Na₂CaMoF₈ (space group #47) / r²SCAN+U / Mo–F nearest-neighbor distance 2.03 Å / Ca–F nearest-neighbor distance 2.26 Å / Na–F nearest-neighbor distance 2.26 Å
Tl2UTe2Br2 (space group P-1) / r²SCAN+rVV10 / U–Br nearest-neighbor distance 2.74 Å / U–Te nearest-neighbor distance 2.99 Å / Tl–Te nearest-neighbor distance 3.27 Å
Li₂AgIrF₈ (space group #65) / DFT-r2SCAN / Ir–F nearest-neighbor distance 1.91 Å / Li–F nearest-neighbor distance 1.96 Å / Ag–F nearest-neighbor distance 2.04 Å
La₂Mg₁₂Ag₅ (space group #166) / DFT-r2SCAN / Mg–Ag nearest-neighbor distance 2.83 Å / closest Ag–Ag contact distance 2.91 Å / La–Ag nearest-neighbor distance 3.54 Å
SrY₄Si₃O₁₃ (space group #173) / DFT-r2SCAN / Si–O nearest-neighbor distance 1.61 Å / Y–O nearest-neighbor distance 2.20 Å / Sr–O nearest-neighbor distance 2.50 Å
Cu₂MnSbS₄ (space group #121) / DFT-r2SCAN / Cu–S nearest-neighbor distance 2.30 Å / Mn–S nearest-neighbor distance 2.37 Å / Sb–S nearest-neighbor distance 2.56 Å
BaPt₂Ge₂ (space group #139) / DFT-r2SCAN / Pt–Ge nearest-neighbor distance 2.53 Å / Ba–Ge nearest-neighbor distance 3.45 Å
Ca₂MgRh₄Ge₃ (space group #115) / DFT-r2SCAN / Rh–Ge nearest-neighbor distance 2.44 Å / Mg–Rh nearest-neighbor distance 2.55 Å / Ca–Rh nearest-neighbor distance 3.17 Å
Na₄AlSbO₆ (space group #5) / DFT-r2SCAN / Al–O nearest-neighbor distance 1.97 Å / Sb–O nearest-neighbor distance 2.01 Å / Na–O nearest-neighbor distance 2.24 Å
Sc3Cu3Ga8 (space group Immm) / DFT-r2SCAN / closest Ga–Ga contact distance 2.47 Å / Cu–Ga nearest-neighbor distance 2.48 Å / Sc–Cu nearest-neighbor distance 2.90 Å / Sc–Ga nearest-neighbor distance 2.91 Å
YCrAl5 (space group P4/mmm) / DFT-r2SCAN / Cr–Al nearest-neighbor distance 2.56 Å / closest Al–Al contact distance 2.76 Å / Y–Al nearest-neighbor distance 3.01 Å
Hf₂ZrRh₄Si₄ (space group #71) / DFT-r2SCAN / Rh–Si nearest-neighbor distance 2.36 Å / Hf–Si nearest-neighbor distance 2.80 Å / Zr–Si nearest-neighbor distance 2.84 Å
Cu₂UO₂(AsO₄)₂ (space group #12) / r²SCAN+U / As–O nearest-neighbor distance 1.66 Å / U–O nearest-neighbor distance 1.81 Å / Cu–O nearest-neighbor distance 1.97 Å
Ca₃BiMn₄O₁₂ (space group #6) / r²SCAN+U / Mn–O nearest-neighbor distance 1.90 Å / Ca–O nearest-neighbor distance 2.32 Å / Bi–O nearest-neighbor distance 2.35 Å
La₂PdZn₃ (space group #25) / DFT-r2SCAN / closest Zn–Zn contact distance 2.56 Å / Pd–Zn nearest-neighbor distance 2.65 Å / La–Pd nearest-neighbor distance 3.18 Å / La–Zn nearest-neighbor distance 3.18 Å
AgAuTe₂Se₂ (space group #13) / r²SCAN+rVV10 / Au–Se nearest-neighbor distance 2.52 Å / Te–Se nearest-neighbor distance 2.60 Å / Ag–Te nearest-neighbor distance 2.73 Å
Rh₂PdCu₉ (space group #123) / DFT-r2SCAN / closest Cu–Cu contact distance 2.57 Å / Pd–Cu nearest-neighbor distance 2.58 Å / Rh–Cu nearest-neighbor distance 2.58 Å
BaBiSb (space group Cmcm) / r²SCAN+rVV10 / closest Sb–Sb contact distance 2.92 Å / closest Bi–Bi contact distance 3.37 Å / Ba–Sb nearest-neighbor distance 3.52 Å
Nb₃MnB₇ (space group #63) / DFT-r2SCAN / closest B–B contact distance 1.70 Å / Mn–B nearest-neighbor distance 2.16 Å / Nb–B nearest-neighbor distance 2.38 Å
Mg₇Ga₂ (space group #162) / DFT-r2SCAN / Mg–Ga nearest-neighbor distance 2.97 Å / closest Mg–Mg contact distance 3.01 Å
Y2MgNi (space group P4/mmm) / DFT-r2SCAN / Y–Ni nearest-neighbor distance 2.92 Å / Y–Mg nearest-neighbor distance 3.38 Å
In₇Cr₉S₂₄ (space group #8) / DFT-r2SCAN / Cr–S nearest-neighbor distance 2.37 Å / In–S nearest-neighbor distance 2.45 Å
Hf₂Pt₂In (space group #127) / DFT-r2SCAN / Hf–Pt nearest-neighbor distance 2.74 Å / Pt–In nearest-neighbor distance 2.96 Å
Sc₄Ga₃Si (space group #25) / DFT-r2SCAN / Ga–Si nearest-neighbor distance 2.49 Å / closest Ga–Ga contact distance 2.52 Å / Sc–Si nearest-neighbor distance 2.82 Å / Sc–Ga nearest-neighbor distance 2.83 Å
TiRh6Ge (space group P4/mmm) / DFT-r2SCAN / Rh–Ge nearest-neighbor distance 2.69 Å / closest Rh–Rh contact distance 2.69 Å / Ti–Rh nearest-neighbor distance 2.70 Å
Ba3P2S8 (space group P21/c) / r²SCAN+rVV10 / P–S nearest-neighbor distance 2.03 Å / Ba–S nearest-neighbor distance 3.16 Å
BiCuW₂O₈ (space group #2) / DFT-r2SCAN / W–O nearest-neighbor distance 1.77 Å / Cu–O nearest-neighbor distance 1.84 Å / Bi–O nearest-neighbor distance 2.35 Å
Hf₃RuAl₃Si₂ (space group #189) / DFT-r2SCAN / Al–Si nearest-neighbor distance 2.54 Å / Ru–Al nearest-neighbor distance 2.54 Å / Hf–Ru nearest-neighbor distance 2.77 Å
Rb₂TlHoF₆ (space group #87) / DFT-r2SCAN / Ho–F nearest-neighbor distance 2.15 Å / Tl–F nearest-neighbor distance 2.66 Å / Rb–F nearest-neighbor distance 2.88 Å
NiRuRh (space group #44) / DFT-r2SCAN / Ru–Rh nearest-neighbor distance 2.57 Å / Ni–Rh nearest-neighbor distance 2.58 Å
PtGa₅ (space group #11) / DFT-r2SCAN / closest Ga–Ga contact distance 2.48 Å / Pt–Ga nearest-neighbor distance 2.55 Å
Cs₂CdH₂Br₆ (space group #12) / r²SCAN+rVV10 / H–Br nearest-neighbor distance 1.45 Å / Cd–Br nearest-neighbor distance 2.70 Å / Cs–Br nearest-neighbor distance 3.72 Å